Calculated properties

A defect pair of a missing oxygen atom and lithium incorporated on the zinc sublattice in zincite (OZn) (charge -1, atom: Li with 3 O at 1.90 to 1.91 Å, part of the defect) was studied in HSE06 ΔSCF on r2SCAN geometries (remark: such values missed their lab check, which had only other elements), where its ΔEB(Li 1s) relative to Li_Zn (q = -1) equals 0.49 eV.